Calculated properties

PET-MAD, anharmonic (SCPH), on a structure that the potential relaxed and DFT didn't gives Sn12Pt4Rb in Im-3, No. 204 (temperature: 300) a lowest static frequency in the superlattice at 300 K by SCPH in a learned potential of 23 cm⁻¹, a static frequency of the softest mode that doubles the cell at 300 K by SCPH in a learned potential of 32 cm⁻¹, an anharmonicity σ, with zero-point motion, at 300 K by SCPH in a learned potential of 0.25, a vibrational free energy at 300 K by SCPH in a learned potential of -56.9 meV per atom, a temperature from which it is stable by SCPH in a learned potential of 0.0 K and an anharmonicity σ, without zero-point motion, at 300 K by SCPH in a learned potential of 0.25.
PET-MAD, anharmonic (SCPH), on a structure that the potential relaxed and DFT didn't gives VGa3O7 in R3m, No. 160 (temperature: 300) a lowest static frequency in the superlattice at 300 K by SCPH in a learned potential of 32 cm⁻¹, a static frequency of the softest mode that doubles the cell at 300 K by SCPH in a learned potential of 42 cm⁻¹, an anharmonicity σ, with zero-point motion, at 300 K by SCPH in a learned potential of 0.23, a vibrational free energy at 300 K by SCPH in a learned potential of 46.9 meV per atom, a temperature from which it is stable by SCPH in a learned potential of 0.0 K and an anharmonicity σ, without zero-point motion, at 300 K by SCPH in a learned potential of 0.23.
PET-MAD, anharmonic (SCPH), on a structure that the potential relaxed and DFT didn't gives Ag2Ga2TeSe3 in C2 (temperature: 300) a lowest static frequency in the superlattice at 300 K by SCPH in a learned potential of 20 cm⁻¹, a static frequency of the softest mode that doubles the cell at 300 K by SCPH in a learned potential of 24 cm⁻¹, a static frequency of the lowest optical mode at Γ, if it's polar, at 300 K by SCPH in a learned potential of 23 cm⁻¹, an anharmonicity σ, with zero-point motion, at 300 K by SCPH in a learned potential of 0.29, a vibrational free energy at 300 K by SCPH in a learned potential of -50.4 meV per atom and a temperature from which it is stable by SCPH in a learned potential of 0.0 K.
PET-MAD, anharmonic (SCPH), on a structure that the potential relaxed and DFT didn't gives LaGa3B4O12 in R32 (temperature: 300) a lowest static frequency in the superlattice at 300 K by SCPH in a learned potential of 24 cm⁻¹, a static frequency of the softest mode that doubles the cell at 300 K by SCPH in a learned potential of 50 cm⁻¹, a static frequency of the lowest optical mode at Γ, if it's polar, at 300 K by SCPH in a learned potential of 24 cm⁻¹, an anharmonicity σ, with zero-point motion, at 300 K by SCPH in a learned potential of 0.22, a vibrational free energy at 300 K by SCPH in a learned potential of 77.1 meV per atom and a temperature from which it is stable by SCPH in a learned potential of 0.0 K.
PET-MAD, anharmonic (SCPH), on a structure that the potential relaxed and DFT didn't gives Hf6NiGa2 in P-62m (temperature: 300) a lowest static frequency in the superlattice at 300 K by SCPH in a learned potential of 39 cm⁻¹, a static frequency of the softest mode that doubles the cell at 300 K by SCPH in a learned potential of 49 cm⁻¹, an anharmonicity σ, with zero-point motion, at 300 K by SCPH in a learned potential of 0.19, a vibrational free energy at 300 K by SCPH in a learned potential of -43.4 meV per atom, a temperature from which it is stable by SCPH in a learned potential of 0.0 K and an anharmonicity σ, without zero-point motion, at 300 K by SCPH in a learned potential of 0.19.
PET-MAD, anharmonic (SCPH), on a structure that the potential relaxed and DFT didn't predicts that InAgSeS in I2_12_12_1, No. 24 (temperature: 300) has a lowest static frequency in the superlattice at 300 K by SCPH in a learned potential of 12 cm⁻¹, a static frequency of the softest mode that doubles the cell at 300 K by SCPH in a learned potential of 21 cm⁻¹, a static frequency of the lowest optical mode at Γ, if it's polar, at 300 K by SCPH in a learned potential of 12 cm⁻¹, an anharmonicity σ, with zero-point motion, at 300 K by SCPH in a learned potential of 0.31, a vibrational free energy at 300 K by SCPH in a learned potential of -47.6 meV per atom and a temperature from which it is stable by SCPH in a learned potential of 130 K.
PET-OMat, anharmonic (SCPH), on a structure that the potential relaxed and DFT didn't predicts that NdCoSi3 in I4mm (temperature: 300) has a lowest static frequency in the superlattice at 300 K by SCPH in a learned potential of 55 cm⁻¹, a static frequency of the softest mode that doubles the cell at 300 K by SCPH in a learned potential of 84 cm⁻¹, an anharmonicity σ, with zero-point motion, at 300 K by SCPH in a learned potential of 0.19, a vibrational free energy at 300 K by SCPH in a learned potential of 3.2 meV per atom, a temperature from which it is stable by SCPH in a learned potential of 0.0 K and an anharmonicity σ, without zero-point motion, at 300 K by SCPH in a learned potential of 0.18.
PET-MAD, anharmonic (SCPH), on a structure that the potential relaxed and DFT didn't predicts that Hf3MgN4 in Pm-3m, No. 221 (temperature: 300) has a lowest static frequency in the superlattice at 300 K by SCPH in a learned potential of 87 cm⁻¹, a static frequency of the softest mode that doubles the cell at 300 K by SCPH in a learned potential of 101 cm⁻¹, an anharmonicity σ, with zero-point motion, at 300 K by SCPH in a learned potential of 0.16, a vibrational free energy at 300 K by SCPH in a learned potential of 36.5 meV per atom, a temperature from which it is stable by SCPH in a learned potential of 0.0 K and an anharmonicity σ, without zero-point motion, at 300 K by SCPH in a learned potential of 0.15.
PET-OMat, anharmonic (SCPH), on a structure that the potential relaxed and DFT didn't predicts that B2 CoFe in Pm-3m, No. 221 (temperature: 300) has a lowest static frequency in the superlattice at 300 K by SCPH in a learned potential of 70 cm⁻¹, a static frequency of the softest mode that doubles the cell at 300 K by SCPH in a learned potential of 140 cm⁻¹, an anharmonicity σ, with zero-point motion, at 300 K by SCPH in a learned potential of 0.15, a vibrational free energy at 300 K by SCPH in a learned potential of -0.7 meV per atom, a temperature from which it is stable by SCPH in a learned potential of 0.0 K and an anharmonicity σ, without zero-point motion, at 300 K by SCPH in a learned potential of 0.15.